Calculated properties

Formula	Case	Method	Remark	Result
H/Si(001)-(2×1), H-covered everywhere but the reaction site	reaction PCl3(g) → PCl2* + Cl* (dissociative adsorption) at neighbouring atoms of two dimers in one row (bare Si and bare Si), 2.36 nm² cell	transition-state theory on ωB97M-V//r2SCAN+rVV10	r2SCAN+rVV10 missed its lab check on barriers	log10 k (s⁻¹) for barrier crossing from the adsorbed state, 400 °C 11.8; log10 k (s⁻¹) for barrier crossing from the adsorbed state, 600 °C 12.0; log10 k (s⁻¹) for barrier crossing from the adsorbed state, 800 °C 12.1; log10 k (s⁻¹) for barrier crossing from the adsorbed state, 1000 °C 12.2
otherwise hydrogen-covered diamond (110) surface	reaction CH3* → CH2* + H* (decomposition of an adsorbed fragment; the group's H moves to a surface C atom that is bonded to its site) at two bonded surface atoms (C-CH3 and bare C), 1.07 nm² cell	transition-state theory on RPBE//r2SCAN+rVV10	r2SCAN+rVV10 missed its lab check on barriers	base-10 logarithm of the rate constant in s⁻¹ for crossing the activation barrier at 700 °C 5.2; base-10 logarithm of the rate constant in s⁻¹ for crossing the activation barrier at 900 °C 6.6; base-10 logarithm of the rate constant in s⁻¹ for crossing the activation barrier at 1100 °C 7.6
low-cristobalite SiO2(101) carrying 4.9 single (Q³) SiOH groups per 100 Å²	reaction O-H* + SiH3Cl → O-SiH3* + HCl (first ligand exchange), 1.63 nm² cell	transition-state theory on HSE06-D3(BJ)//r2SCAN+rVV10	r2SCAN+rVV10 missed its lab check on barriers	log10 k for the surface reaction of the adsorbed reactant (k in s⁻¹, 300 °C) 4.3; log10 k for the surface reaction of the adsorbed reactant (k in s⁻¹, 400 °C) 5.4
otherwise clean Ge(111)2×2 with adatoms	reaction F* + H* → HF(g) (recombinative desorption) at an adatom and the nearest rest atom (Ge-F and Sn-H), 1.66 nm² cell	transition-state theory on r2SCAN+rVV10	this method missed its lab check on barriers	log₁₀ of the first-order rate constant for barrier crossing at 300 °C, in s⁻¹ 3.1; log₁₀ of the first-order rate constant for barrier crossing at 400 °C, in s⁻¹ 4.6; log₁₀ of the first-order rate constant for barrier crossing at 500 °C, in s⁻¹ 5.7
ZnF2(110) carrying one additional ZnF2 formula unit	ligand transfer F* + Hhfac → hfac* + HF, which hands hfac to the added Zn atom (originally bonded to 5 F), 1.65 nm² cell	transition-state theory on ωB97M-V//r2SCAN+rVV10	r2SCAN+rVV10 missed its lab check on barriers	log10 k (k in s⁻¹) at 150 °C, starting from the adsorbed state 5.5; log10 k (k in s⁻¹) at 250 °C, starting from the adsorbed state 6.9; log10 k (k in s⁻¹) at 350 °C, starting from the adsorbed state 7.8
hydroxylated α-Al2O3(0001), with 15.3 bridging OH per nm²	reaction O-H* + TiI4 → O-TiI3* + HI (first ligand exchange), 1.37 nm² cell	transition-state theory on HSE06-D3(BJ)//r2SCAN+rVV10	r2SCAN+rVV10 missed its lab check on barriers; a higher saddle may lie on the way	log10 k for the surface reaction of the adsorbed reactant (k in s⁻¹, 100 °C) -9.4; log10 k for the surface reaction of the adsorbed reactant (k in s⁻¹, 200 °C) -4.6; log10 k for the surface reaction of the adsorbed reactant (k in s⁻¹, 300 °C) -1.5; log10 k for the surface reaction of the adsorbed reactant (k in s⁻¹, 400 °C) 0.7
GaN(0001) with 75% of the surface Ga atoms terminated by NH2 and 25% by NH3	etch step *Ga + *NH2 + HF(g) + NH3(g) → *Ga-F + NH3(g) + NH3(g) (HF turning NH2 into NH3, with NH3 as the proton's relay), 1.05 nm² cell	transition-state theory on rev-vdW-DF2//r2SCAN+rVV10	not checked against measurements; the polar slab has an unscreened field	log10 k (k in s⁻¹) at 25 °C, starting from an intermediate -10.4; log10 k (k in s⁻¹) at 250 °C, starting from an intermediate -0.2; log10 k (k in s⁻¹) at 600 °C, starting from an intermediate 5.1
otherwise clean Si0.5Ge0.5(001)-2×1, strained to the lattice of Si (−2.0%)	reaction NH* → N* + H* (decomposition of an adsorbed fragment; the group's H moves to a surface Ge atom that is bonded to its site) bridging neighbouring atoms of two dimers in one row (Si and Si), 2.36 nm² cell	transition-state theory on RPBE//r2SCAN+rVV10	r2SCAN+rVV10 missed its lab check on barriers; one random arrangement of the alloy; the surface rearranged as it relaxed	log₁₀ of the first-order rate constant for barrier crossing at 400 °C, in s⁻¹ -1.2; log₁₀ of the first-order rate constant for barrier crossing at 600 °C, in s⁻¹ 2.1; log₁₀ of the first-order rate constant for barrier crossing at 800 °C, in s⁻¹ 4.2; log₁₀ of the first-order rate constant for barrier crossing at 1000 °C, in s⁻¹ 5.6
amorphous Si3N4 with 4.3 NH2 and 4.3 NH per nm²	reaction N-H* + SiH3(NiPr2) → N-SiH3* + HNiPr2 (first ligand exchange), 1.16 nm² cell	transition-state theory on HSE06-D3(BJ)//r2SCAN+rVV10	r2SCAN+rVV10 missed its lab check on barriers; its edge-sharing tetrahedra may be unusually reactive; one patch of a glass that a learned potential made	log10 k for the surface reaction of the adsorbed reactant (k in s⁻¹, 100 °C) -2.0; log10 k for the surface reaction of the adsorbed reactant (k in s⁻¹, 200 °C) 1.1; log10 k for the surface reaction of the adsorbed reactant (k in s⁻¹, 300 °C) 3.0; log10 k for the surface reaction of the adsorbed reactant (k in s⁻¹, 400 °C) 4.4
GaAs(110) surface, no adsorbates or surface termination groups	reaction H2O → OH* + H* (dissociative adsorption), 1.35 nm² cell	transition-state theory on RPBE//r2SCAN+rVV10	r2SCAN+rVV10 missed its lab check on barriers	log10 k (s⁻¹) for barrier crossing from the adsorbed state, 300 °C 1.9; log10 k (s⁻¹) for barrier crossing from the adsorbed state, 400 °C 3.6
monoclinic HfO2(-111) bearing 2.3 terminal OH and 2.3 bridging OH per nm² (hydroxylated)	reaction O-H* + GeF4 → O-GeF3* + HF (first ligand exchange), 1.31 nm² cell	transition-state theory on RPBE//r2SCAN+rVV10	r2SCAN+rVV10 missed its lab check on barriers; other bonds change too	log10 k for the surface reaction of the adsorbed reactant (k in s⁻¹, 100 °C) 2.6; log10 k for the surface reaction of the adsorbed reactant (k in s⁻¹, 200 °C) 4.6; log10 k for the surface reaction of the adsorbed reactant (k in s⁻¹, 300 °C) 5.9; log10 k for the surface reaction of the adsorbed reactant (k in s⁻¹, 400 °C) 6.8
clean rhodium (111) surface	reaction Pt(MeCp)Me3 → Pt(MeCp)Me2* + Me* (dissociative adsorption), 0.99 nm² cell	transition-state theory on r2SCAN+rVV10	this method missed its lab check on barriers; a barrierless path may exist; a lower path may exist; r2SCAN+rVV10's magnetism here may be an artefact	log10 k (s⁻¹) for barrier crossing from the adsorbed state, 100 °C 5.5; log10 k (s⁻¹) for barrier crossing from the adsorbed state, 200 °C 7.0; log10 k (s⁻¹) for barrier crossing from the adsorbed state, 300 °C 8.0; log10 k (s⁻¹) for barrier crossing from the adsorbed state, 400 °C 8.7
otherwise H-covered AlN(0001)	reaction C2H5* → H* + C2H4(g) (β-hydride elimination; the group's β H atom goes to a surface Al atom that is two bonds from its site) at two neighbouring top atoms (Al-C2H5 and Al-H), H on three top atoms in four, 1.00 nm² cell	transition-state theory on RPBE//r2SCAN+rVV10	not checked against measurements; the products lie above the transition state	log₁₀ of the first-order rate constant for barrier crossing at 1100 °C, in s⁻¹ 10.5; log₁₀ of the first-order rate constant for barrier crossing at 1350 °C, in s⁻¹ 11.0; log₁₀ of the first-order rate constant for barrier crossing at 1600 °C, in s⁻¹ 11.4
bare Cu2O(111)	reaction ZnEt2 → ZnEt* + Et* (dissociative adsorption), 1.24 nm² cell	transition-state theory on HSE06-D3(BJ)//r2SCAN+rVV10	r2SCAN+rVV10 missed its lab check on barriers; the reference surface relaxed to a lower form	log10 k for the surface reaction of the adsorbed reactant (k in s⁻¹, 100 °C) 8.8; log10 k for the surface reaction of the adsorbed reactant (k in s⁻¹, 200 °C) 9.9; log10 k for the surface reaction of the adsorbed reactant (k in s⁻¹, 300 °C) 10.5; log10 k for the surface reaction of the adsorbed reactant (k in s⁻¹, 400 °C) 11.0
bare monoclinic WO3(001)	reaction AlMe3 → AlMe2* + Me* (dissociative adsorption), 1.08 nm² cell	transition-state theory on rev-vdW-DF2//r2SCAN+rVV10	r2SCAN+rVV10 missed its lab check on barriers; charge probably enters the slab's conduction band, so it's sensitive to the k-mesh and method	log10 k (s⁻¹) for barrier crossing from the adsorbed state, 100 °C 1.5; log10 k (s⁻¹) for barrier crossing from the adsorbed state, 200 °C 3.5; log10 k (s⁻¹) for barrier crossing from the adsorbed state, 300 °C 4.9; log10 k (s⁻¹) for barrier crossing from the adsorbed state, 400 °C 5.8
otherwise bare GaSb(110)	reaction Al(CH3)2* → AlCH3* + CH3* (decomposition of an adsorbed fragment; the group's CH3 moves to a surface Ga atom that is bonded to its site, and its Al atom bonds to a surface Ga atom that is bonded to its site) at two bonded surface atoms (Ga-CH3 and Sb-Al(CH3)2), 1.58 nm² cell	transition-state theory on ωB97M-V//r2SCAN+rVV10	r2SCAN+rVV10 missed its lab check on barriers; the surface rearranged as it relaxed	log10 of the rate constant in s⁻¹ from the start of the path at 400 °C 7.6; log10 of the rate constant in s⁻¹ from the start of the path at 550 °C 8.4; log10 of the rate constant in s⁻¹ from the start of the path at 700 °C 9.0
otherwise bare AlSb(110)	reaction Cl* + H* → HCl(g) (recombinative desorption) at two bonded surface atoms (Al-Cl and Sb-H), 1.61 nm² cell	transition-state theory on ωB97M-V//r2SCAN+rVV10	r2SCAN+rVV10 missed its lab check on barriers	log₁₀ of the first-order rate constant for barrier crossing at 400 °C, in s⁻¹ 0.6; log₁₀ of the first-order rate constant for barrier crossing at 550 °C, in s⁻¹ 2.9; log₁₀ of the first-order rate constant for barrier crossing at 700 °C, in s⁻¹ 4.5
hydroxylated wurtzite-structure ZnO(10-10) slab with 3.0 on-top OH, 3.0 bridging OH and 3.0 H2O per nm²	reaction O-H* + ZnEt2 → O-ZnEt* + C2H6 (first ligand exchange), 1.34 nm² cell	transition-state theory on rev-vdW-DF2//r2SCAN+rVV10	r2SCAN+rVV10 missed its lab check on barriers	log10 k (s⁻¹) for barrier crossing from the adsorbed state, 100 °C 6.7; log10 k (s⁻¹) for barrier crossing from the adsorbed state, 200 °C 8.1; log10 k (s⁻¹) for barrier crossing from the adsorbed state, 300 °C 9.1; log10 k (s⁻¹) for barrier crossing from the adsorbed state, 400 °C 9.7
GaF3(01-12) at its fivefold site	ligand transfer F* + BBr3 → Br* + BFBr2, which hands Br to a top Ga atom (originally bonded to 5 F), 2.01 nm² cell	transition-state theory on ωB97M-V//r2SCAN+rVV10	r2SCAN+rVV10 missed its lab check on barriers; a lower path may exist; the products lie above the transition state; the saddle may be that of another motion	log10 k (k in s⁻¹) at 150 °C, starting from the adsorbed state 11.6; log10 k (k in s⁻¹) at 250 °C, starting from the adsorbed state 11.9; log10 k (k in s⁻¹) at 350 °C, starting from the adsorbed state 12.0
hydroxylated MgO(111), with 13.1 bridging OH per nm²	reaction O-H* + SiH3(NiPr2) → O-SiH3* + HNiPr2 (first ligand exchange), 0.91 nm² cell	transition-state theory on HSE06-D3(BJ)//r2SCAN+rVV10	r2SCAN+rVV10 missed its lab check on barriers; a higher saddle may lie on the way; a lower path may exist	log10 k for the surface reaction of the adsorbed reactant (k in s⁻¹, 100 °C) 2.2; log10 k for the surface reaction of the adsorbed reactant (k in s⁻¹, 200 °C) 4.1; log10 k for the surface reaction of the adsorbed reactant (k in s⁻¹, 300 °C) 5.3; log10 k for the surface reaction of the adsorbed reactant (k in s⁻¹, 400 °C) 6.2
H/4H-SiC(0001) at a coverage of one H on every surface Si site	etch step (*C)2Si(OH)2 + H2O(g) + H2O(g) → (*C)Si(OH)3 + *CH + H2O(g) (H2O breaking the Si-C back bond, with a second H2O as the proton's relay; once the site has reacted with 1 H2O), 0.98 nm² cell	transition-state theory on rev-vdW-DF2//r2SCAN+rVV10	r2SCAN+rVV10 missed its lab check on barriers; a higher saddle may lie on the way; on the hexagonally stacked one of this polytype's two terraces	log₁₀ of the surface reaction rate constant k (s⁻¹) from the adsorbed state at 25 °C -36.9; log₁₀ of the surface reaction rate constant k (s⁻¹) from the adsorbed state at 250 °C -16.7; log₁₀ of the surface reaction rate constant k (s⁻¹) from the adsorbed state at 600 °C -6.0
a-Si2N2O (1.7 NH2 nm⁻², 3.4 OH nm⁻², 3.4 NH nm⁻²)	etch step (*N)(*O)2SiF + HCl(g) → (*N)(*O)SiClF + *OH (HCl breaking the Si-O back bond), at the Si that starts bonded to F at 1.59, O at 1.62, O at 1.62 and N at 1.70 Å, whose 1.62 Å bond breaks, 1.18 nm² cell	transition-state theory on r2SCAN+rVV10	this method missed its lab check on barriers; a proton is already shared or passed in the adsorbed state; its edge-sharing tetrahedra may be unusually reactive; one patch of a glass that a learned potential made; one site of one small amorphous model; the surface is metastable, as it has a lower form	log₁₀ of the surface reaction rate constant k (s⁻¹) from the adsorbed state at 25 °C -8.5; log₁₀ of the surface reaction rate constant k (s⁻¹) from the adsorbed state at 250 °C 0.6; log₁₀ of the surface reaction rate constant k (s⁻¹) from the adsorbed state at 600 °C 5.5
Ta(110) bearing 0.8 terrace F per nm²	etch step *TaOF + *F → TaOF2(g) (the Ta is an adatom, and takes F from the terrace), 1.23 nm² cell	transition-state theory on r2SCAN+rVV10	not checked against measurements; a higher saddle may lie on the way; the products lie above the transition state	log10 of the barrier-crossing rate constant in s⁻¹ at 25 °C 1.3; log10 of the barrier-crossing rate constant in s⁻¹ at 250 °C 6.2; log10 of the barrier-crossing rate constant in s⁻¹ at 600 °C 8.8
H-terminated Ge(111) with one H per top-layer Ge atom	etch step I(g) → I (on its neighbour Ge), with the surface's Ge-Ge (the named bond) parted, which frees GeI3 (the first reaction of I• near the Ge-Ge back bond of (*Ge)GeI3), 1.25 nm² cell	transition-state theory on HSE06-D3(BJ)//r2SCAN+rVV10 with a ωB97M-V cluster correction	r2SCAN+rVV10 missed its lab check on barriers; a barrierless path may exist; a lower path may exist; another bond may react more easily; semilocal DFT tends to lower or remove radicals' barriers	log10 k (k in s⁻¹) at 25 °C, starting from the adsorbed state -4.2; log10 k (k in s⁻¹) at 250 °C, starting from the adsorbed state 3.0; log10 k (k in s⁻¹) at 600 °C, starting from the adsorbed state 6.9
clean InSb (110) facet	reaction PH2C(CH3)3(g) → PHC(CH3)3* + H* (dissociative adsorption; PHC(CH3)3 goes to the In atom and H to the Sb atom) at two bonded surface atoms (bare In and bare Sb), 1.80 nm² cell	transition-state theory on RPBE//r2SCAN+rVV10	r2SCAN+rVV10 missed its lab check on barriers	log10 k (s⁻¹) for barrier crossing from the adsorbed state, 300 °C 0.3
clean niobium (110) surface	reaction N2H4 → NH2* + NH2* (dissociative adsorption), 1.23 nm² cell	transition-state theory on r2SCAN+rVV10	this method missed its lab check on barriers	log10 k (s⁻¹) for barrier crossing from the adsorbed state, 100 °C 10.7; log10 k (s⁻¹) for barrier crossing from the adsorbed state, 200 °C 11.2; log10 k (s⁻¹) for barrier crossing from the adsorbed state, 300 °C 11.5; log10 k (s⁻¹) for barrier crossing from the adsorbed state, 400 °C 11.7
clean tungsten (110) surface	reaction TiCl2* → TiCl* + Cl* (further dissociation; following TiCl4 → TiCl3* + Cl* and then TiCl3* → TiCl2* + Cl*; the grafted Ti is bonded to four W of the surface), 1.13 nm² cell	transition-state theory on r2SCAN+rVV10	not checked against measurements	log₁₀ of the first-order rate constant for barrier crossing at 100 °C, in s⁻¹ 3.2; log₁₀ of the first-order rate constant for barrier crossing at 200 °C, in s⁻¹ 5.2; log₁₀ of the first-order rate constant for barrier crossing at 300 °C, in s⁻¹ 6.5; log₁₀ of the first-order rate constant for barrier crossing at 400 °C, in s⁻¹ 7.4
otherwise bare GaAs(110)	reaction CH3* + H* → CH4(g) (recombinative desorption) at two bonded surface atoms (Ga-CH3 and Sb-H), 1.35 nm² cell	transition-state theory on HSE06-D3(BJ)//r2SCAN+rVV10	r2SCAN+rVV10 missed its lab check on barriers	log₁₀ of the first-order rate constant for barrier crossing at 400 °C, in s⁻¹ 3.3; log₁₀ of the first-order rate constant for barrier crossing at 550 °C, in s⁻¹ 5.1; log₁₀ of the first-order rate constant for barrier crossing at 700 °C, in s⁻¹ 6.3